{"formula": "amorphous InGaZnO4 with a low mass density of 4.75 g cm⁻³", "case": "In atom (neighbours O at 2.05, 2.08, 2.09 and 2.13 Å; H at 2.33 Å; nearest metal Ga at 3.08 Å; 2.27 Å from the defect) at an O vacancy holding one H (charge 0; as H on metal; the missing O was bonded to 2 In and 1 Ga; nearest metals Ga at 1.8 Å, In at 2.3 Å, Zn at 2.9 Å, In at 3.0 Å and Ga at 3.1 Å)", "xc": "LAK on r²SCAN geometries", "remark": "a learned potential made the glass; this form is never the stable one in HSE06", "Ns↑ − Ns↓ in the atom's PAW sphere [electrons]": 0.002, "p contribution to the atom's net spin in its projector augmented-wave (PAW) sphere [electrons]": 0.000, "net spin of d character in the atom's projector augmented-wave sphere [electrons]": 0.000}
{"formula": "Ga2O3 in the amorphous state", "case": "O atom (neighbours Ga at 1.85 Å (which has 5 O), Ga at 1.87 Å (4 O), Ga at 1.91 Å (3 O); 5.02 Å from the defect) at an O vacancy holding one H (charge 0; as H on metal; the missing O was bonded to 3 Ga; nearest metals Ga at 1.9 Å, Ga at 2.1 Å, Ga at 2.1 Å, Ga at 3.1 Å and Ga at 3.6 Å)", "xc": "HSE06 on r²SCAN geometries", "remark": "a learned potential made the glass; this form is never the stable one in HSE06", "Ns↑ − Ns↓ in the atom's PAW sphere [electrons]": 0.013, "p contribution to the atom's net spin in its projector augmented-wave (PAW) sphere [electrons]": 0.048}